Computed values

Q: What does r2SCAN+rVV10 give for AlSb3O6 (P21)?
A: The total magnetic moment per atom is 0.0 μB/atom.

Task: estimate the DFT (r2SCAN) result for NaSc3O3N (Pm-3m).
Answer: total magnetic moment per atom 0.0 μB/atom

Q: What does DFT (r2SCAN) give for auricupride (Cu<sub>3</sub>Au)?
A: The total magnetic moment per atom is 0.0 μB/atom.

Q: What does DFT (r2SCAN) give for Ta<sub>2</sub>O<sub>5</sub> (tantala) (Pmmn)?
A: The total magnetic moment per atom is 0.0 μB/atom.

Task: estimate the r2SCAN+rVV10 result for Na<sub>3</sub>TaSeS<sub>3</sub> (R3c).
Answer: total magnetic moment per atom 0.0 μB/atom

Task: estimate the r2SCAN+rVV10 result for Hg<sub>2</sub>TeI<sub>2</sub> (P2<sub>1</sub>3).
Answer: total magnetic moment per atom 0.0 μB/atom

Q: What does r2SCAN+rVV10 give for CdSnP2 (P-4m2)?
A: The total magnetic moment per atom is 0.0 μB/atom.

Task: estimate the r2SCAN+rVV10 result for In<sub>2</sub>Se<sub>3</sub> (indium(III) selenide) (Cm).
Answer: total magnetic moment per atom 0.0 μB/atom